{"compound": "SnZnSe₂", "space_group": "P6₃mc", "method": "rVV10", "atomic volume [Å^3/atom]": 28}
{"compound": "CsCl-type cobalt monosilicide", "space_group": "Pm3̄m", "system": "under uniaxial strain of -0.5% in the [001] direction", "method": "r2SCAN meta-GGA", "density of states within about 0.2 eV of the Fermi energy [states/eV per atom]": 0.480, "avg. Fermi velocity vF [10⁵ m/s]": 2.698, "spin polarization near the Fermi level [%]": -64.30, "highest spin moment of any atom [μB]": 0.967, "E(ε) − E(0) [meV/atom]": 0.247, "σ_uniaxial (tensile > 0) [GPa]": -1.230}
{"compound": "Sr₃SSe₂", "space_group": "P3̄m1", "system": "under uniaxial strain of +0.5% in the [11̄00] direction", "method": "HSE06 hybrid DFT", "mean transverse strain ε_trans [%]": -0.126}
{"compound": "LaCu₂Al₃", "space_group": "P6/mmm", "method": "rMS-RPBEl", "density of states within about 0.2 eV of the Fermi energy [states/eV per atom]": 0.306}
{"compound": "CsK₂In₂I₅", "space_group": "C2/m", "method": "N12", "atomic volume [Å^3/atom]": 47}
{"compound": "Ge₂Sn₃", "space_group": "R3m", "system": "+4.5% isotropic strain within the (0001) plane", "method": "DFT (PBEsol)", "remark": "without LO-TO splitting", "highest Γ-point phonon frequency [cm⁻¹]": 211}
{"compound": "Na₂TlPBr₆", "space_group": "R3̄", "method": "HSE06 hybrid DFT", "calculated VBM–CBM gap [eV]": 2.6}
{"compound": "V₄GaSi", "space_group": "P4/mmm", "method": "r2SCAN meta-GGA", "min. optical phonon freq. at Γ (imag. as negative) [cm⁻¹]": 155.2}
{"compound": "SrYCuS₃", "space_group": "Cmcm", "method": "DFT (PBEsol)", "remark": "without LO-TO splitting", "highest Γ-point phonon frequency [cm⁻¹]": 304}
{"compound": "Sb₂ScAlO₆", "space_group": "R3m", "system": "sheared by +2.25% between the [11̄00] and [0001] axes", "method": "r2SCAN meta-GGA", "remark": "without LO-TO splitting", "highest Γ-point phonon frequency [cm⁻¹]": 761}
{"compound": "Cd2SeTe", "space_group": "Pmc21", "method": "DFT-LDA", "remark": "doubtful: it includes the strain energy of another functional's geometry", "E_form [eV atom⁻¹]": -0.4}
{"compound": "LuInC₃N₆", "space_group": "R3", "method": "SCAN+rVV10", "remark": "doubtful: the cell isn't fully relaxed", "directionally averaged hole effective mass (harmonic mean) [m0]": 1.348, "enthalpy of mixing ΔH_mix from the R32 end members Lu₂C₃N₆ and In₂C₃N₆ [meV/atom]": -0.581}